{"compound": "Ca2Pd2Zn intermetallic", "space_group": "Immm", "method": "DFT-PBEsol", "calculated density [g/cc]": 5.75, "density of states at the Fermi level [per eV per atom]": 0.41}
{"compound": "UO3 (uranium oxide)", "space_group": "Pm-3m", "method": "DFT (r2SCAN)", "calculated density [g/cc]": 6.69, "E_hull (compound itself excluded from the hull) [meV/atom]": 15, "cohesive energy [eV atom⁻¹]": 6.72, "experiment": "density 6.69 g/cm³ (δ, cubic)"}
{"compound": "AuCN", "space_group": "P6mm", "method": "optB86b-vdW", "calculated density [g/cc]": 7.39, "E_hull (compound itself excluded from the hull) [meV/atom]": 404, "experiment": "density 7.2 g/cm³ (hexagonal, 298 K)"}
{"compound": "SrIr2Si2 (strontium iridium silicide)", "space_group": "I4/mmm", "method": "DFT-PBE", "calculated density [g/cc]": 9.73, "E_hull (compound itself excluded from the hull) [meV/atom]": -112, "cohesive energy [eV atom⁻¹]": 5.94, "density of states at the Fermi level [per eV per atom]": 0.27}
{"compound": "LiSr2Mg7P2 (lithium strontium magnesium phosphide)", "space_group": "P4/nmm", "method": "DFT (r2SCAN)", "calculated density [g/cc]": 2.52, "E_hull (compound itself excluded from the hull) [meV/atom]": 68, "cohesive energy [eV atom⁻¹]": 2.47, "density of states at the Fermi level [per eV per atom]": 0.27}
{"compound": "CeMg2Si2-type BaPd2As2", "method": "DFT (r2SCAN)", "calculated density [g/cc]": 7.45, "E_hull (compound itself excluded from the hull) [meV/atom]": -14, "cohesive energy [eV atom⁻¹]": 4.05, "density of states at the Fermi level [per eV per atom]": 0.25}
{"compound": "TlAcSnCl6 (thallium actinium tin chloride)", "space_group": "P3", "method": "r2SCAN+rVV10", "calculated density [g/cc]": 5.18, "E_hull (compound itself excluded from the hull) [meV/atom]": -1, "cohesive energy [eV atom⁻¹]": 3.95}
{"compound": "SrMgBiH (strontium magnesium bismuth hydride)", "space_group": "R-3m", "method": "DFT-PBEsol", "calculated density [g/cc]": 5.16}
{"compound": "Ti3Te (titanium telluride)", "space_group": "Pm-3n", "method": "DFT-PBEsol", "calculated density [g/cc]": 6.68, "density of states at the Fermi level [per eV per atom]": 1.48}
{"compound": "TbCo2B2", "space_group": "I4/mmm", "method": "DFT (r2SCAN)", "calculated density [g/cc]": 8.41, "E_hull (compound itself excluded from the hull) [meV/atom]": -46, "density of states at the Fermi level [per eV per atom]": 0.28}
{"compound": "Zr3Ru3Sb2As", "space_group": "P-62m", "method": "DFT (r2SCAN)", "calculated density [g/cc]": 9.13, "E_hull (compound itself excluded from the hull) [meV/atom]": 152, "cohesive energy [eV atom⁻¹]": 5.57, "density of states at the Fermi level [per eV per atom]": 0.81}
{"compound": "Sc2HfHg3C2 (scandium hafnium mercury carbide)", "space_group": "P-3m1", "method": "r2SCAN+rVV10", "calculated density [g/cc]": 10.53, "E_hull (compound itself excluded from the hull) [meV/atom]": -16, "cohesive energy [eV atom⁻¹]": 4.72, "density of states at the Fermi level [per eV per atom]": 0.35}
{"compound": "Sb2O3", "space_group": "Pmn2_1", "method": "r2SCAN+rVV10", "calculated density [g/cc]": 5.55, "E_hull (compound itself excluded from the hull) [meV/atom]": 24, "cohesive energy [eV atom⁻¹]": 4.25, "experiment": "Sb2O3 (phase not stated): density 5.5 g/cm³ (specific gravity, commercial pigment or extender grade), cohesive energy 4.14 eV per atom (heats of formation)"}
{"compound": "Cu3TiTe4", "space_group": "P-43m", "method": "r2SCAN+rVV10", "calculated density [g/cc]": 6.17, "E_hull (compound itself excluded from the hull) [meV/atom]": 10, "cohesive energy [eV atom⁻¹]": 3.79, "density of states at the Fermi level [per eV per atom]": 0.86}
{"compound": "Mg2PBr", "space_group": "I-42d", "method": "r2SCAN+rVV10", "calculated density [g/cc]": 2.48, "E_hull (compound itself excluded from the hull) [meV/atom]": 180, "cohesive energy [eV atom⁻¹]": 3.13}
{"compound": "TbAl2Ge2", "space_group": "P-3m1", "method": "DFT (r2SCAN)", "calculated density [g/cc]": 5.75, "E_hull (compound itself excluded from the hull) [meV/atom]": -49, "density of states at the Fermi level [per eV per atom]": 0.30}
{"compound": "NaWO3(OH)·H2O", "space_group": "P2_1", "method": "r2SCAN+rVV10", "calculated density [g/cc]": 4.92, "cohesive energy [eV atom⁻¹]": 4.83}
{"compound": "SrPdP (strontium palladium phosphide)", "space_group": "P-6m2", "method": "DFT (r2SCAN)", "calculated density [g/cc]": 5.65, "E_hull (compound itself excluded from the hull) [meV/atom]": -50, "cohesive energy [eV atom⁻¹]": 4.21, "density of states at the Fermi level [per eV per atom]": 0.42}
{"compound": "SrSi(PO4)2", "space_group": "C2/m", "method": "DFT (r2SCAN)", "calculated density [g/cc]": 3.63, "E_hull (compound itself excluded from the hull) [meV/atom]": -4, "cohesive energy [eV atom⁻¹]": 5.81}
{"compound": "Y2O2(CN2)", "space_group": "P-3m1", "method": "r2SCAN+D4", "calculated density [g/cc]": 4.29, "E_hull (compound itself excluded from the hull) [meV/atom]": -66}
{"compound": "CaTe2O5", "space_group": "Pbcn", "method": "r2SCAN+rVV10", "calculated density [g/cc]": 4.56, "E_hull (compound itself excluded from the hull) [meV/atom]": 32, "cohesive energy [eV atom⁻¹]": 4.45}
{"compound": "YPtGa intermetallic", "space_group": "Pnma", "method": "DFT (r2SCAN)", "calculated density [g/cc]": 10.07, "E_hull (compound itself excluded from the hull) [meV/atom]": -76, "cohesive energy [eV atom⁻¹]": 5.42, "density of states at the Fermi level [per eV per atom]": 0.52}
{"compound": "Ba3La8CdSe16 (barium lanthanum cadmium selenide)", "space_group": "P-4", "method": "r2SCAN+rVV10", "calculated density [g/cc]": 6.17, "E_hull (compound itself excluded from the hull) [meV/atom]": 27, "cohesive energy [eV atom⁻¹]": 5.27}
{"compound": "K2Au intermetallic", "space_group": "I4/mmm", "method": "DFT-PBE", "calculated density [g/cc]": 3.50, "E_hull (compound itself excluded from the hull) [meV/atom]": 8, "cohesive energy [eV atom⁻¹]": 1.79, "density of states at the Fermi level [per eV per atom]": 0.53}
{"compound": "Sb2Te", "space_group": "C2/c", "method": "r2SCAN+D4", "calculated density [g/cc]": 6.45, "E_hull (compound itself excluded from the hull) [meV/atom]": 98, "density of states at the Fermi level [per eV per atom]": 0.25}
{"compound": "LiTaF6 (lithium tantalum fluoride)", "space_group": "R-3", "method": "DFT (r2SCAN)", "calculated density [g/cc]": 4.71, "E_hull (compound itself excluded from the hull) [meV/atom]": -75, "cohesive energy [eV atom⁻¹]": 5.34}
{"compound": "PdGaSb (palladium gallium antimonide)", "space_group": "F-43m", "method": "DFT (r2SCAN)", "calculated density [g/cc]": 8.07, "E_hull (compound itself excluded from the hull) [meV/atom]": 117, "cohesive energy [eV atom⁻¹]": 3.50, "density of states at the Fermi level [per eV per atom]": 0.32}
{"compound": "Sn4P3 (tin phosphide)", "space_group": "R-3m", "method": "DFT (r2SCAN)", "calculated density [g/cc]": 5.78, "cohesive energy [eV atom⁻¹]": 3.32, "density of states at the Fermi level [per eV per atom]": 0.24, "experiment": "density 5.87 g/cm³ (As3Sn4 type, X-ray diffraction)"}
{"compound": "CaMgIn6", "space_group": "Fm-3m", "method": "DFT (r2SCAN)", "calculated density [g/cc]": 6.25, "E_hull (compound itself excluded from the hull) [meV/atom]": 36, "cohesive energy [eV atom⁻¹]": 2.50, "density of states at the Fermi level [per eV per atom]": 0.42}
{"compound": "Rb2CdTiO4", "space_group": "I-4", "method": "DFT (r2SCAN)", "calculated density [g/cc]": 4.41, "E_hull (compound itself excluded from the hull) [meV/atom]": 34, "cohesive energy [eV atom⁻¹]": 4.57}
{"compound": "AuScS2 (gold scandium sulfide)", "space_group": "R-3m", "method": "r2SCAN+rVV10", "calculated density [g/cc]": 5.69}
{"compound": "NaLi4LuSi2O8", "space_group": "Pbcm", "method": "DFT (r2SCAN)", "calculated density [g/cc]": 4.10, "E_hull (compound itself excluded from the hull) [meV/atom]": 14, "cohesive energy [eV atom⁻¹]": 5.56}